Computed values

Compound	Symmetry	Case	Method	Remark	Result
HfO2	Pca21	C on O's site next to Sc on Hf's site, in its lowest form at each charge	HSE	the supercell may bias an open shell's anisotropy; not checked against measurements	formation energy relative to the unstrained crystal at -1.5% hydrostatic volume strain, charge +2, Fermi energy at the valence band edge 93 meV; formation energy relative to the unstrained crystal at +1.5% hydrostatic volume strain, charge +2, Fermi energy at the valence band edge -107 meV; ΔE_form (-2% biaxial strain, (001) plane, q = +2, E_F at VBM) 216 meV; ΔE_form (+2% biaxial strain, (001) plane, q = +2, E_F at VBM) -262 meV; strain-induced shift in formation energy for charge state q = +2 with E_F at the valence band maximum, uniaxial stress along [100], ε = -1% 20 meV; strain-induced shift in formation energy for charge state q = +2 with E_F at the valence band maximum, uniaxial stress along [100], ε = +1% -24 meV
gaseous WCl2(NH2)	-	name: amidodichlorotungsten	binary-encounter-Bethe (BEB) theory on G0W0 levels//ωB97X-D3(BJ)	not checked against measurements	electron-impact total ionization cross section (TICS) at 8 eV 0.00583 Å²; electron-impact total ionization cross section (TICS) at 10 eV 0.389 Å²; electron-impact total ionization cross section (TICS) at 12 eV 1.03 Å²; electron-impact total ionization cross section (TICS) at 15 eV 3.35 Å²; electron-impact total ionization cross section (TICS) at 20 eV 7.10 Å²; electron-impact total ionization cross section (TICS) at 30 eV 11.8 Å²
amorphous InGaZnO_x (In/Ga/Zn molar ratio 2/1/2)	-	O atom (of a hydroxyl; neighbours Zn at 2.02 Å (which has 5 O), In at 2.33 Å (5 O), In at 2.33 Å (5 O); H at 0.991 Å; 0.99 Å from the defect) at interstitial H (charge -1; as a hydroxyl; nearest metals Zn at 2.5 Å, In at 2.7 Å, In at 2.8 Å, In at 3.0 Å and Zn at 3.1 Å)	r²SCAN	not checked against measurements; a learned potential made the glass; metals trap two of the electrons, and in HSE06 such forms are almost never as stable as charge +1; includes a lasting rearrangement of the glass; without the cell's charged background, about 0.2 eV higher per unit of positive charge; with the core hole its sign may differ	initial-state O 1s core-level binding energy shift relative to the O average in the defect-free film 0.14 eV; initial-state O 1s core-level shift (CLS) from the same atom's binding energy in the pristine structure 0.10 eV
C	Fd-3m	Al on C's site next to interstitial C, charge -2, spin 1/2, about Cs symmetry	HSE	-	N↑ − N↓ summed over all Al atoms 0.00 electrons; N↑ − N↓ summed over all C atoms 1.00 electrons